{"compound": "InGaZnO₄", "space_group": "P2/m", "system": "Li-for-Zn substitution neighboring a Ga-on-Zn antisite defect, Ga and Zn ordered in rows, charge 0, atom: Li with 5 O at 1.93 to 2.46 Å, part of the defect", "method": "PBEsol ΔSCF on r²SCAN geometries", "remark": "such values missed their lab check, which had only other elements", "Li 1s core-level binding energy shift relative to substitutional Li on the Zn site in charge state -1 [eV]": 0.39}